Within DFT (r2SCAN), tetragonal intermetallic ZrNb2W in No. 123 is found to have a mean Bader basin volume (Zr) of 17.4 Å³, a mean Bader basin volume (Nb) of 18.3 Å³ and a mean Bader basin volume (W) of 20.2 Å³.